Calculated properties

DFT-PBE predicts that ordered AuGa₀.₅Al₁.₅ (No. 47) (at p = 3 GPa) has a density of states within about 0.2 eV of the Fermi energy of 0.383 states/eV per atom.

DFT-PBEsol predicts that KAuO2 (P-3m1) has a density of states within about 0.2 eV of the Fermi energy of 0.488 states/eV per atom and an average Fermi velocity of 2.663 10⁵ m/s.

DFT (LDA) gives SrCd₂S₃ (No. 65) a density of states within about 0.2 eV of the Fermi energy of 0.172 states/eV per atom.

DFT-PBEsol gives Ta₃W₂Ru₅ (No. 10) (under biaxial strain of +1% in the (001) plane) a density of states within about 0.2 eV of the Fermi energy of 0.607 states/eV per atom.

rev-vdW-DF2 predicts that Li₂AgPb (No. 216) has a density of states within about 0.2 eV of the Fermi energy of 0.269 states/eV per atom, an average Fermi velocity of 10.37 10⁵ m/s, a polycrystalline shear modulus in the Voigt-Reuss-Hill approximation of 15.66 GPa, a Young's modulus E in the Hill approximation of 41.49 GPa, a C11 of 45.65 GPa and a C12 of 36.28 GPa.

RPBE predicts that PbGe (No. 216) has a density of states within about 0.2 eV of the Fermi energy of 0.213 states/eV per atom and an average Fermi velocity of 7.530 10⁵ m/s.

DFT-PBE predicts that ScPb2PTe6 (Fm-3m) has a density of states within about 0.2 eV of the Fermi energy of 0.430 states/eV per atom.

DFT-PBEsol gives silicon carbide (SiC) (No. 194) a density of states within about 0.2 eV of the Fermi energy of 0.116 states/eV per atom and an E − E(P3m1) of 486.6 meV per atom.

DFT-PBE gives Co₂IrAl (No. 71) a density of states within about 0.2 eV of the Fermi energy of 0.974 states/eV per atom, an average Fermi velocity of 2.454 10⁵ m/s, a near-EF spin polarization of -59.57 % and a largest single-site spin moment (m_max) of 1.670 μ_B.

DFT-PBEsol predicts that Si₅CGe₄ (No. 160) has a density of states within about 0.2 eV of the Fermi energy of 0.091 states/eV per atom.

PBE+D3(BJ) gives 1T'-tantalum ditelluride ([100] axis strained uniaxially by +1%) a density of states within about 0.2 eV of the Fermi energy of 0.353 states/eV per atom, a strain energy per atom of 0.420 meV per atom and a uniaxial stress σ (positive in tension) of 0.553 GPa.

vdW-DF-cx predicts that WReSe₄ (No. 187) has a density of states within about 0.2 eV of the Fermi energy of 0.559 states/eV per atom.

DFT (r2SCAN) predicts that PtCuAl4 (Cmmm) (at 12 GPa) has a density of states within about 0.2 eV of the Fermi energy of 0.303 states/eV per atom.

DFT (r2SCAN) predicts that Li₂CdSnPb₂ (No. 160) has a density of states within about 0.2 eV of the Fermi energy of 0.304 states/eV per atom.

GFN1-xTB (tight binding) predicts that ordered Ge₀.₅Si₂Sn₀.₅C₂ (No. 160) (under biaxial strain of +0.8% in the (0001) plane) has a density of states within about 0.2 eV of the Fermi energy of 0.092 states/eV per atom.

DFT (LDA) predicts that YOs₂Si₂ (No. 139) has a density of states within about 0.2 eV of the Fermi energy of 0.585 states/eV per atom.

PW91 predicts that cubic titanium carbide has a density of states within about 0.2 eV of the Fermi energy of 0.148 states/eV per atom.

DFT-PBEsol gives RhCo₂ (No. 164) a density of states within about 0.2 eV of the Fermi energy of 1.292 states/eV per atom, an average Fermi velocity of 3.078 10⁵ m/s, a near-EF spin polarization of -36.96 % and a largest single-site spin moment (m_max) of 1.808 μ_B.

DFT-PBEsol predicts that PdIrGe (No. 194) has a density of states within about 0.2 eV of the Fermi energy of 0.542 states/eV per atom.

PBEsol+SOC gives titanium nitride (TiN) (fixed ZrN cell) a density of states within about 0.2 eV of the Fermi energy of 0.565 states/eV per atom and an average Fermi velocity of 5.618 10⁵ m/s.

DFT (LDA) predicts that PtMoS2Te2 (P3m1) has a density of states within about 0.2 eV of the Fermi energy of 0.586 states/eV per atom.

DFT-PBEsol gives dimolybdenum nitride (Mo₂N) (No. 166) ([0001] axis strained uniaxially by +1.5%) a density of states within about 0.2 eV of the Fermi energy of 0.559 states/eV per atom, an average Fermi velocity of 4.093 10⁵ m/s, a strain energy per atom of 2.849 meV per atom and a uniaxial stress σ (positive in tension) of 5.617 GPa.

DFT-PBEsol gives InBSb₂ (No. 156) (at p = 3 GPa) a density of states within about 0.2 eV of the Fermi energy of 0.276 states/eV per atom and an average Fermi velocity of 5.465 10⁵ m/s.

DFT-PBE gives AgCuO₂ (No. 12) (under biaxial strain of -2% in the (001) plane) a density of states within about 0.2 eV of the Fermi energy of 0.295 states/eV per atom, an average Fermi velocity of 1.923 10⁵ m/s and a strain energy per atom of 4.485 meV per atom.